DFT results

Tc at the Hf position in m-hafnium oxide (charge +3, atom: Hf with 7 O at 2.03 to 2.32 Å, 4.0 Å from the defect) was studied in r2SCAN, where its ground-state partial charge on hafnium from Bader analysis equals 2.66 e and its change in Hf Bader charge relative to the perfect crystal equals 0.01 e.